Computed values

With r2SCAN+rVV10, we obtain for AcMg3P3 (R-3) a nearest neighbours (Mg–P) of 2.56 Å and a nearest neighbours (Ac–P) of 3.09 Å. Calculations on Li2Ca (Fd-3m) with r²SCAN yield a nearest neighbours (Li–Li) of 3.11 Å and a nearest neighbours (Li–Ca) of 3.65 Å. Calculations on NaLi₄TaO₅ (C2/m) with r²SCAN yield a nearest neighbours (Li–O) of 1.92 Å, a nearest neighbours (Ta–O) of 1.98 Å and a nearest neighbours (Na–O) of 2.16 Å. Calculations on filled skutterudite BaRu₄Sb₁₂ with r²SCAN yield a nearest neighbours (Ru–Sb) of 2.65 Å and a nearest neighbours (Ba–Sb) of 3.56 Å. With r2SCAN+U, we obtain for K₂AgFeF₆ (Fm3̄m) a nearest neighbours (Fe–F) of 1.93 Å, a nearest neighbours (Ag–F) of 2.35 Å and a nearest neighbours (K–F) of 3.04 Å. With r2SCAN+U, we obtain for NiSn2F6 (C2/c) a nearest neighbours (Ni–F) of 2.00 Å and a nearest neighbours (Sn–F) of 2.11 Å. With r²SCAN, we obtain for BaNi₂In (Cmcm) a nearest neighbours (Ni–Ni) of 2.28 Å, a nearest neighbours (Ni–In) of 2.70 Å and a nearest neighbours (Ba–Ni) of 3.10 Å. With r²SCAN, we obtain for La2CuGa7 (P-4m2) a nearest neighbours (Ga–Ga) of 2.49 Å, a nearest neighbours (Cu–Ga) of 2.53 Å and a nearest neighbours (La–Ga) of 3.31 Å. With r2SCAN+rVV10, we obtain for PdSe₂S₄Br₂ (P1̄) a nearest neighbours (S–S) of 2.03 Å, a nearest neighbours (Se–S) of 2.27 Å, a nearest neighbours (Pd–Se) of 2.41 Å and a nearest neighbours (Pd–Br) of 2.46 Å. With r2SCAN+U+rVV10, we obtain for Rb₃Cu₂Br₂Cl₅ (I4/mmm) a nearest neighbours (Cu–Cl) of 2.37 Å, a nearest neighbours (Cu–Br) of 2.48 Å and a nearest neighbours (Rb–Cl) of 3.29 Å. Calculations on CuNiPuO₆ (P4₂nm) with r2SCAN+U yield a nearest neighbours (Cu–O) of 1.96 Å, a nearest neighbours (Ni–O) of 1.98 Å and a nearest neighbours (Pu–O) of 2.00 Å. Calculations on Mo3Co3N (Fd-3m) with r²SCAN yield a nearest neighbours (Mo–N) of 2.10 Å and a nearest neighbours (Co–Co) of 2.36 Å.